CaLaAlSn (Amm2) by PET-MAD-S 1.6 (machine-learned potential) (remark: without LO-TO splitting) => highest Γ-point phonon frequency 237 cm-1
KAu$_{2}$As (Cmcm) by PET-MAD-S 1.6+D3(BJ) (machine-learned potential) (remark: without LO-TO splitting) => highest Γ-point phonon frequency 280 cm-1
In$_{3}$IrO (R$\bar{3}$c) by SevenNet-0 (machine-learned potential) (remark: without LO-TO splitting) => highest Γ-point phonon frequency 263 cm-1
Cs$_{3}$K$_{2}$AuSb$_{2}$ (R$\bar{3}$m) by PET-OMat-S (machine-learned potential) (remark: without LO-TO splitting) => highest Γ-point phonon frequency 148 cm-1
Ba2SbTaO6 (R-3), at 6 GPa by PET-OMAD-S (machine-learned potential) (remark: without LO-TO splitting) => highest Γ-point phonon frequency 770 cm-1
SrTiIrAl (F$\bar{4}$3m) by PET-OMat-S (machine-learned potential) (remark: without LO-TO splitting) => highest Γ-point phonon frequency 267 cm-1
Hf$_{2}$ZrCrN$_{4}$ (Pmmm) by HSE12s (remark: without LO-TO splitting) => highest Γ-point phonon frequency 599 cm-1
C$_{6}$H$_{3}$Cl$_{2}$NO$_{2}$ (P2$_{1}$/m), at 6 GPa by PET-OMat-S+D3(BJ) (machine-learned potential) (remark: without LO-TO splitting) => highest Γ-point phonon frequency 3219 cm-1
AgRa$_{2}$ReO$_{6}$ (Fm$\bar{3}$m) by PBEsol (remark: without LO-TO splitting) => highest Γ-point phonon frequency 798 cm-1
CuSn$_{2}$Bi (P2$_{1}$/m) by PET-OMat-S (machine-learned potential) (remark: doubtful; without LO-TO splitting) => highest Γ-point phonon frequency 123 cm-1
PuIr$_{3}$B$_{2}$ (P6/mmm), +0.8% biaxial strain in the (0001) plane by r2SCAN (remark: doubtful; without LO-TO splitting) => highest Γ-point phonon frequency 656 cm-1
CoPt$_{2}$Pd$_{2}$ (I4/mmm) by EAM (force field) (remark: without LO-TO splitting) => highest Γ-point phonon frequency 242 cm-1
P$_{4}$SO$_{6}$ (P2$_{1}$/c) by rVV10 (remark: without LO-TO splitting) => highest Γ-point phonon frequency 895 cm-1
NiAgCuAl5 (P3m1) by MACE-MPA-0 (machine-learned potential) (remark: without LO-TO splitting) => highest Γ-point phonon frequency 315 cm-1
YCuS$_{2}$ (P3m1) by SevenNet-l3i5 (machine-learned potential) (remark: without LO-TO splitting) => highest Γ-point phonon frequency 341 cm-1
C5H6O2 (P21/c), at 1.5 GPa by PET-OMAD-S+D3(BJ) (machine-learned potential) (remark: without LO-TO splitting) => highest Γ-point phonon frequency 3131 cm-1